Calculated properties

1. Ca2HfZrS6 in Pmc21: r2SCAN electron effective mass 0.52 m_e
2. TaNbS2Se2 in C2/m, sheet, 1 layer: PBE electronic DOS in a window of about ±0.2 eV centered on the Fermi energy 0.513 states/eV per atom